First-principles data

crystal  space group  case  method  remark  result
gas-phase protolysis Cu(hfac)(vtms) + HI → Cu(vtms)I + Hhfac  -  Hhfac: hexafluoroacetylacetone (enol), hfac: hexafluoroacetylacetonate, vtms: vinyltrimethylsilane, SiC5H12  ωB97X-D3(BJ)  -  activation entropy at 298 K and 1 bar (from separated reactants, singlet path) -155.2 J/(mol K); zero-point contribution to the activation enthalpy (from separated reactants, singlet path) -1.8 kJ/mol
zircon (ZrSiO4)  -  lanthanum substitutional on zirconium, charge +1, spin 1, about C1 symmetry, nucleus: O with 1 Si at 1.66 Å and 2 Zr at 2.23 to 2.29 Å, 5.67 Å from the atom with the most spin  r²SCAN on HSE06 geometries  the defect's images may have set the spin's place; the sign means little, as η is near 1  quadrupole coupling eQVzz/h of ¹⁷O -3.21 MHz
(101)-oriented alpha-cristobalite SiO2 with 4.9 Q3 Si-OH surface sites per nm²  -  loss peak (mostly the antisymmetric Si-O stretch of O bonded to two Si) in the infrared difference spectrum (after less before, reacting groups only, field normal to the surface, 20 cm-1 line width) of the step O-SiMe3* + AlCl3 → O-AlCl2* + SiMe3Cl (earlier: SiMe3(NMe2) binds at O-H and loses NMe2 as HNMe2), 1.6 nm² cell  r²SCAN+rVV10  such values missed their lab check in r2SCAN+rVV10; the product may have lower forms  harmonic wavenumber 1086 cm-1
RuCl(CO)3* → Ru(CO)3* + Cl* on Al/Ru-terminated RuAl(110)  -  -  r²SCAN+rVV10//rev-vdW-DF2  this method puts whole depositions too far uphill; the slab's lower magnetic state isn't used  reaction energy (each species adsorbed separately) 0.18 eV
AuAl2  Fm-3m  free-standing 1.73 nm thick (111) film, 15 atomic layers, both faces Al-terminated and cut 0.87 Å above the next Au layer  PBEsol on rescaled r²SCAN geometries  -  density of states at the Fermi level 0.408 states/(eV atom)
zinc-blende ZnS  -  lithium substitutional on zinc, with the pure elements as reservoirs  rev-vdW-DF2 with HSE06 band edges  not checked against measurements  formation energy with Fermi level in mid gap -0.53 eV; most stable charge with Fermi level in mid gap -1 e
elemental silicon (Si)  -  complex formed by a substitutional tin impurity and a substitutional indium impurity, net spin 1 μB at charge 0 and 0 μB at charge -1  r2SCAN  the pair isn't bound at some charges; such energies were too low in their lab check  vertical emission energy if radiative (electron capture at charge 0) 0.44 eV; vertical photoionization energy (electron release from charge -1) 0.62 eV; vertical emission energy if radiative (hole capture at charge -1) 0.16 eV; vertical photoionization energy (hole release from charge 0) 0.33 eV
gas-phase abstraction SiH(N(CH3)2)3 + CH3 → Si(N(CH3)2)3 + CH4  -  -  ωB97M-V//ωB97X-D3(BJ)  this method missed its lab check on activation energies  activation enthalpy at 298 K (from separated reactants, doublet path) 37.7 kJ/mol